Au₃Hf₂(110) surface [#139] (thickness t = 7.3 Å) was studied in HISS, where its work function equals 4.52 eV.
A V_Pd⁰ center in CuHf₄Pd [#123] (54-atom supercell, referenced to the pure elements) was studied in PBEsol, where its E_form equals 2.28 eV.
Within PBEsol, a V_S⁰ center (site 1 of 4) in Cd₃Hg₃S₄Te₂ [#156] (48-atom supercell, referenced to the pure elements) (remark: doubtful: it includes the strain energy of another functional's geometry) is found to have an E_form of 3.28 eV.
Within HSE06, Sb substituting for P in PNO [I212121] (1 in 12) is found to have a ΔE_sub of 4.11 eV.
GeSe₃Sn [#162] was studied in r2SCAN+rVV10, where its lattice parameter a equals 6.667 Å and its c lattice constant equals 6.764 Å.
Within HSE06, a Hf_La center in Al₃LaO₆ [#15] (1 of 4 replaced) (remark: doubtful: differences from other cells or methods may come from unequal k-meshes, smearings or other settings) is found to have a maximum atom-resolved spin moment of 0.399 Bohr magnetons.
ordered MgSe₀.₁₂₅Te₀.₈₇₅ [#25] was studied in PBEsol, where its modulus of rigidity (Hill average) equals 11.99 GPa, its Hill-averaged Young's modulus equals 32.49 GPa, its polycrystalline Poisson's ratio ν (Hill average) equals 0.355, its vL (polycrystal) equals 3.775 km s⁻¹, its transverse elastic wave velocity in the polycrystal equals 1.791 km s⁻¹ and its elastic-constant Debye temperature TD equals 188.2 K.
Within PBEsol+SOC, KO₂Pr(112̄0) surface [#166] (thickness t = 3.6 Å) is found to have a density of states within about 0.2 eV of the Fermi energy of 1.510 states/eV per atom, a maximum atom-resolved spin moment of 1.726 Bohr magnetons and a maximum absolute m_orb over all atomic sites of 1.126 Bohr magnetons.
Co₂NiPt₃Si₆ [#6] was studied in BEEF-vdW, where its enthalpy of formation equals -0.47 eV per atom.
ordered Ba₀.₂₅Sr₀.₇₅S [#123] was studied in PBEsol, where its lowest q = 0 optical phonon frequency ν_opt (minus sign if imaginary) equals 52.90 1/cm.
The (11-20) surface of GaAl3P2As2 [P3m1] (9.8 Å film) was studied in LDA (remark: doubtful: it includes the strain energy of another functional's geometry), where its surface energy equals 0.87 J m⁻².
Within r²SCAN, a Te_Se center in CuS₂SeY₄ [#10] (1 of 4 replaced) is found to have a ΔE_sub of 1.38 eV.
CrGeTa(101̄0) surface [#189] (thickness t = 11.6 Å) was studied in MACE-MPA-0 (machine-learned potential), where its surface energy equals 2.08 J m⁻².
The (100) surface of Rb2CaCl2I2 [I4/mmm] (10.6 Å film) was studied in optB88-vdW, where its theoretical energy gap equals 3.92 eV.
GeIr₆Zn₅ [#65] was studied in HSE06 (remark: doubtful: it includes the strain energy of another functional's geometry), where its enthalpy of formation equals -0.33 eV per atom.
Within PET-OMAD-S (machine-learned potential), HgS₂Sn [#166] is found to have a V/N of 24.7 Å3/atom.